Computed values

Compound & Symmetry & System & Functional & Remark & Result \\
\hline
Ge₄SnSSe₄ & R3m & uniaxial [11̄00] strain of +1.5% & PBEsol & - & minimum optical phonon frequency ω_min at the Γ point (imaginary modes negative) 41.29 cm-1 \\
TiAuAl & F4̄3m & - & r²SCAN & - & electron effective mass m* 0.74 m_e \\
AgSn₄ & Ccce & - & WC & - & E_f 0.0 eV atom⁻¹ \\
LiCuHfBr₆ & R3 & - & OFR2 & doubtful: the cell isn't fully relaxed & m_h* (harmonic average over directions) 1.724 m_e \\